{"formula": "Al2PAs", "sg": "P1", "xc": "optB86b-vdW", "remark": "doubtful: it includes the strain energy of another functional's geometry", "ΔEf [eV per atom]": -0.6}
{"formula": "Fe₃CuPtNi₇", "sg": "Pmmm", "xc": "LDA", "DOS near EF (about ±0.4 eV) [states/eV per atom]": 0.990, "spin polarisation near the Fermi level [%]": -59.46, "maximum spin magnetic moment on a single atom [μB]": 2.789}
{"formula": "MnTiF₆", "sg": "R3̄", "xc": "r2SCAN", "magnetic moment [Bohr magnetons per atom]": 0.6}
{"formula": "Ti₃Mo₅", "sg": "P4/mmm", "xc": "EAM (force field)", "atomic volume [Å^3/atom]": 16}
{"formula": "Pb₂Cd₂S₃Se", "sg": "R3m", "xc": "r2SCAN", "calculated minimum direct band gap [eV]": 1.390}
{"formula": "ScPtCo₂", "sg": "P4/mmm", "case": "uudd state", "xc": "LDA", "DOS near EF (about ±0.4 eV) [states/eV per atom]": 1.369, "maximum spin magnetic moment on a single atom [μB]": 0.898, "energy referenced to the solution from a parallel initial spin alignment [meV per Co atom]": 9.971}
{"formula": "V₈Ge", "sg": "I4/mmm", "xc": "PBEsol", "lowest zone-center optical phonon frequency (negative if imaginary) [cm⁻¹]": 103.0}
{"formula": "BaP₂O₄H₄", "sg": "Ccce", "case": "-0.5% uniaxial strain parallel to [001]", "xc": "MS-B86bl", "electron effective mass m* [m₀]": 0.74}
{"formula": "CaIn2O4", "sg": "I4/mmm", "xc": "SCAN", "electron effective mass m* [m₀]": 0.22}
{"formula": "C₂H₅F₆N₂Bi", "sg": "P2₁/c", "case": "lattice fixed to that of C₂H₅F₆N₂Sb", "xc": "PBE0", "calculated minimum direct band gap [eV]": 5.238}
{"formula": "Pd₁₀SeS₇", "sg": "P1", "xc": "PBEsol", "atomic volume [Å^3/atom]": 17}
{"formula": "LuMoFe", "sg": "Imma", "xc": "SevenNet-0 (machine-learned potential)", "atomic volume [Å^3/atom]": 18}